Calculated properties

Crystal & Symmetry & System & Method & Remark & Result \\
\hline
YKFr$_2$Br$_6$ & Fm$\bar{3}$m, No. 225 & - & HSE06 & - & calculated bandgap 5.28 eV \\
Rh$_5$Ti$_4$Sc & P4/mmm, No. 123 & (110) surface plane, slab thickness = 8.4 Å & PBEsol & - & surface energy 2.00 J m⁻² \\
Mg3Sn5O8 & Cmm2 & sheet, 1 layer & LDA & doubtful: it includes the strain energy of another functional's geometry & ΔE$_f$ -1.80 eV atom⁻¹ \\
Al$_3$GaP$_2$As$_2$ & Cmm2, No. 35 & Ge at the Ga position (Ge$_{\mathrm{Ga}}$), 1 of 4 replaced & r2SCAN+D3(BJ)-ATM & - & ΔE$_{sub}$ 1.84 eV \\
WK$_3$O$_3$F$_3$ & R3, No. 146 & N at the O position (N$_{\mathrm{O}}$), 1 of 9 replaced & HSE06 & - & a 6.257 Å; c-axis length 15.58 Å; average distance from the dopant site to its nearest neighbor 1.844 Å; change in cell volume per atom 0.868 % \\
CuAuCa$_2$P$_2$ & P$\bar{6}$m2, No. 187 & - & LDA & - & DOS within ~0.4 eV of E$_F$ 0.267 states/eV per atom \\
Al$_4$Cr$_3$ & I4/mmm, No. 139 & (100) surface plane, slab thickness = 6.0 Å & AM05 & doubtful: the cells may be in different spin or electronic states, so their differences needn't come from the stated change & workfunction 3.74 eV \\
Sc$_4$BBrCl$_4$ & C2/m, No. 12 & neutral Cl vacancy (V$_{\mathrm{Cl}}$) (4-fold site), supercell of 30 atoms & HSE06 & - & DOS within ~0.4 eV of E$_F$ 0.312 states/eV per atom \\
Mn2CoSi & Pmmm & Sb substituting for Si, 1 in 8 & PBEsol & - & ΔE$_{sub}$ 2.35 eV \\
TaWS4 & Pmmn & Nb substituting for Ta, 1 in 4 & rVV10 & - & DOS within ~0.4 eV of E$_F$ 0.480 states/eV per atom \\
trirutile VTa$_2$O$_6$ & - & Bi at the vanadium position (Bi$_{\mathrm{V}}$), 1 of 4 replaced & GAM & not the ground state; doubtful: the moment doesn't fit the electron count, so bands are partly filled on this k-mesh & calculated maximum gap around the Fermi energy 0.223 eV; calculated gap between the highest occupied and lowest unoccupied levels 0.000 eV \\
Ti$_2$ZrN$_3$ & P$\bar{3}$m1, No. 164 & Bi at the Zr position (Bi$_{\mathrm{Zr}}$), 1 of 8 replaced & HSE06 & - & ΔE$_{sub}$ 8.60 eV \\